First-principles data

Formula; Functional; Remark; Harmonic cV at 100 K [J g⁻¹ K⁻¹]; Harmonic cV at 150 K [J g⁻¹ K⁻¹]; Harmonic cV at 200 K [J g⁻¹ K⁻¹]; Harmonic cV at 250 K [J g⁻¹ K⁻¹]; Harmonic cV at room temperature [J g⁻¹ K⁻¹]; Harmonic cV at 400 K [J g⁻¹ K⁻¹]
amorphous Sc₁₇.₈Zr₁₀.₉Hf₇.₆O₆₃.₇; r2SCAN+rVV10; a learned potential made the glass; 0.171; 0.274; 0.354; 0.413; 0.455; 0.507